{"formula": "the reaction MoOCl* → MoO* + Cl* on Si-terminated tetragonal MoSi2(112)", "xc": "harmonic transition-state theory on optB88-vdW//rev-vdW-DF2", "remark": "the same calculation in rev-vdW-DF2 missed its lab check on barriers", "log10 of the forward rate constant in s⁻¹ (200 °C)": 4.7, "log10 of the forward rate constant in s⁻¹ (300 °C)": 6.1, "log10 of the forward rate constant in s⁻¹ (400 °C)": 7.1, "log10 of the backward rate constant in s⁻¹ (300 °C, per site at unit coverages)": 7.5}
{"formula": "the reaction Mo(CH2CHCH2)2* + O* → Mo(CH2CHCH2)* + CH2CH(CH2)O* on Mo(110)", "xc": "harmonic transition-state theory on rev-vdW-DF2", "remark": "this method missed its lab check on barriers; only an estimate, as no saddle converged", "log10 of the forward rate constant in s⁻¹ (200 °C, per site at unit coverages)": -16.5, "log10 of the forward rate constant in s⁻¹ (300 °C, per site at unit coverages)": -11.4, "log10 of the forward rate constant in s⁻¹ (400 °C, per site at unit coverages)": -7.8, "log10 of the backward rate constant in s⁻¹ (300 °C, per site at unit coverages)": 8.8}
{"formula": "H-elimination step cyclo[C(CHCH3)CHCHCHCH]* → cyclo[C(CHCH2)CHCHCHCH]* + H* on an Rh(111) slab", "xc": "harmonic transition-state theory on RPBE//rev-vdW-DF2", "log10 of the forward rate constant in s⁻¹ (200 °C)": 5.9, "log10 of the forward rate constant in s⁻¹ (300 °C)": 7.1, "log10 of the forward rate constant in s⁻¹ (400 °C)": 7.9, "log10 of the backward rate constant in s⁻¹ (300 °C, per site at unit coverages)": 6.9, "log10 of the reaction probability per collision from the gas (300 °C)": 0.0}
{"formula": "SiHCl* → SiH* + Cl* on Co/Si-terminated CoSi(100)", "xc": "harmonic transition-state theory on r²SCAN+rVV10//rev-vdW-DF2", "remark": "the same calculation in rev-vdW-DF2 missed its lab check on barriers; the slab's lower magnetic state isn't used", "log10 of the forward rate constant in s⁻¹ (200 °C)": 10.5, "log10 of the forward rate constant in s⁻¹ (300 °C)": 10.9, "log10 of the forward rate constant in s⁻¹ (400 °C)": 11.1, "log10 of the backward rate constant in s⁻¹ (300 °C, per site at unit coverages)": 11.8}